| crystal | space group | case | theory | remark | result |
|---|---|---|---|---|---|
| monoclinic V-Zn-Al-Ga compound V3Zn6AlGa2 | C2/m | - | PET-OMat-S (machine-learned potential) | - | average volume per atom 14 A^3/atom |
| tetragonal Ba4SrAu2O8 (barium strontium gold oxide) | I4/mmm | - | GW (G₀W₀@r2SCAN) | - | calculated VBM–CBM gap 3.0 eV |
| monoclinic ordered Mg0.75Cd0.25S0.25Se0.25Te0.5 | Cm | at a pressure of 4 GPa | PBEsol | without LO-TO splitting | highest Γ-point phonon frequency 359 cm⁻¹ |
| MgLa2 | Cmcm | +0.5% biaxial strain in the (001) plane | SevenNet-l3i5 (machine-learned potential) | - | average volume per atom 33 A^3/atom |
| KAg2 | Imma | - | PET-OMAD-S (machine-learned potential) | - | lowest zone-centre optic mode frequency (negative when imaginary) 43.84 cm⁻¹ |
| tetragonal Eu1 I1 O4 Y2 | P4/mmm | fixed EuSb2O4I cell | r2SCAN | - | lowest zone-centre optic mode frequency (negative when imaginary) 14.67 cm⁻¹ |
| tetragonal C2 Cr1 Mo1 Ta1 V1 | P4mm | - | HSE06 | - | average volume per atom 11 A^3/atom |
| Pb5Se4Te | C2/m | - | HISS | without LO-TO splitting | highest Γ-point phonon frequency 138 cm⁻¹ |
| monoclinic ordered ZnSiP0.5Sb1.5 | C2 | - | MACE-MPA-0 (machine-learned potential) | without LO-TO splitting | highest Γ-point phonon frequency 383 cm⁻¹ |
| triclinic Cd2MgZn3Te6 (cadmium magnesium zinc telluride) | P1 | - | r2SCAN | - | Mg–neighbour distance averaged over the 4 closest atoms 2.778 Å |
| orthorhombic NiTe (nickel telluride) | Cmcm | - | PBEsol | - | ρ(300 K) 14 μΩ-cm |
| Cs2SrPb2Se4 | C2/m | -1.5% biaxial strain in the (001) plane, other dimensions held | DD-RSH-CAM | - | calculated VBM–CBM gap 2.1 eV |
| tetragonal Pd-Au-Zn compound Pd3AuZn4 | P4/mmm | - | WC | - | calculated VBM–CBM gap 0.0 eV |
| LiMg2Ir3Ni3Ga3 | Imm2 | - | BEEF-vdW | - | N(E) within ~0.4 eV of E_F 0.362 states/eV per atom; ΔH_mix relative to MgIrNiGa (F-43m) and LiIrNiGa (F-43m) -2.839 meV atom⁻¹ |
| tetragonal RbTl2NbSe4 (rubidium thallium niobium selenide) | I-42m | - | vdW-DF-cx | - | E_f -0.8 eV per atom |
| monoclinic Ga2 S2 Se1 | Cc | -3% biaxial (001) strain at constant perpendicular cell length | r2SCAN | - | lowest zone-centre optic mode frequency (negative when imaginary) 64.79 cm⁻¹ |
| rhombohedral As1 B4 P2 Sb1 | R3m | - | OFR2 | - | E_f -0.1 eV per atom |
| tetragonal Nb-Ti-Au compound Nb2TiAu2 | I4/mmm | - | LAK | - | E_f -0.1 eV per atom |
| cubic Ti4NiPt3Ge4 (titanium nickel platinum germanide) | P-43m | - | MS2 | doubtful: it includes the strain energy of another functional's geometry | ΔH_mix relative to TiPtGe (F-43m) and TiNiGe (F-43m) 15.40 meV atom⁻¹ |
| monoclinic Hf1 S2 Se3 Te1 V2 | Cm | - | HSE06+D3(BJ) | - | E_f -1.0 eV per atom |
| trigonal C3 Mo1 Si1 Ti1 | P3m1 | - | MACE-MPA-0 (machine-learned potential) | doubtful: the cell is unstable against strain in DFT | Voigt–Reuss–Hill shear modulus 53.15 GPa; E_VRH 143.2 GPa; elastic stiffness constant C11 258.4 GPa; elastic stiffness constant C12 117.3 GPa; elastic stiffness constant C13 91.32 GPa; elastic stiffness constant C33 285.2 GPa |
| hexagonal Ba2Zn3Si (barium zinc silicide) | P-6m2 | - | r2SCAN+SOC | - | E_f -0.3 eV per atom |
| Mg2ScSn | P4/mmm | +2.4% biaxial strain in the (001) plane | HSE06 | - | N(E) within ~0.2 eV of E_F 0.307 states/eV per atom; average band velocity magnitude at E_F 7.697 10⁵ m/s; E_strained − E_unstrained 11.15 meV atom⁻¹; mean in-plane stress σ_∥ (positive = tensile) 3.129 GPa |
| fct FePt | - | ε_[100] = +3%, uniaxial | PET-OMat-S (machine-learned potential) | without LO-TO splitting | highest Γ-point phonon frequency 216 cm⁻¹ |
| tetragonal Y-Zr-Al compound YZrAl | P4/nmm | - | PBEsol | - | elastic stiffness constant C33 103.0 GPa; elastic stiffness constant C44 26.34 GPa; direction-averaged Drude plasma frequency 2.822 eV; bare in-plane plasma frequency ω_p,ab 2.906 eV; ω_p ∥ c 2.646 eV; direction-averaged resistivity scaling figure of merit (ρ_0λ) 17.73 10⁻¹⁶ Ω m² |
| trigonal Al1 P1 S1 Si1 | P3m1 | - | HSE06+D3 | - | calculated minimum direct band gap 2.875 eV |
| tetragonal Nb-Au compound NbAu4 | I4/m | ε_[001] = -2.4%, uniaxial | PBEsol | - | average volume per atom 17 A^3/atom |
| monoclinic ordered Cd0.2Mg0.6Zn0.2S0.4Te0.6 | Cm | (001)-plane biaxial strain: -2.4% | PBEsol | without LO-TO splitting | highest Γ-point phonon frequency 354 cm⁻¹ |
| cubic Rb2NaCaF6 (rubidium sodium calcium fluoride) | Fm-3m | - | HSE06 | doubtful: a missing or small moment may come from starting with too little spin, or none | N(E) within ~0.2 eV of E_F 1.344 states/eV per atom |
| rhombohedral B7 Bi3 P2 Sb2 | R3m | - | PBEsol | doubtful: the gap is so narrow that the bands may be crossed or inverted | calculated minimum direct band gap 0.123 eV |
| hexagonal LiSrP (lithium strontium phosphide) | P63/mmc | - | r2SCAN | - | lowest photon energy hν with α ≥ 10 μm⁻¹ 2.598 eV; reflectance at 589 nm 27.93 %; RI at 589 nm 3.228; k at 589 nm 0.202; RI at 193 nm 1.831; k at 193 nm 1.962 |
| tetragonal ordered HgS0.5Te0.5 | I-42d | fixed Cd2STe cell | r2SCAN | - | mean distance to the closest neighbouring atom 2.633 Å; average Hg-site bond length (4 nearest neighbors) 2.694 Å |